We ran GGA-PBEsol on Y₂Cd₂AlGa in Amm2 and found that its atomic volume is 21.9 Å^3/atom.

We ran r²SCAN on Ir₅Co in P2/m and found that its atomic volume is 13.7 Å^3/atom.